Computed values

| formula | functional | remark | E$_{th}$ (thermochemical, 0 K) [eV] |
|---|---|---|---|
| dissociative electron attachment to gas-phase SnH$_2$(C$_2$H$_4$) yielding SnH(C$_2$H$_4$)⁻ + H | PBE0-D3(BJ)//ωB97X-D3(BJ) | not checked against measurements | 1.19 |
| gas-phase dissociative ionization e⁻ + InMe(SiH3) → InMe + SiH3⁺ + 2 e⁻ | ωB97M-V//ωB97X-D3(BJ) | not checked against measurements | 9.10 |
| gas-phase electron-impact dissociative ionization AlHI$_2$ + e⁻ → I⁺ + AlHI + 2e⁻ | ωB97M-V//ωB97X-D3(BJ) | not checked against measurements | 13.78 |
| gas-phase electron-impact dissociative ionization HfI$_2$ + e⁻ → I⁺ + HfI + 2e⁻ | ωB97M-V//ωB97X-D3(BJ) | not checked against measurements; includes a large, rough spin-orbit shift; spin-contaminated | 14.05 |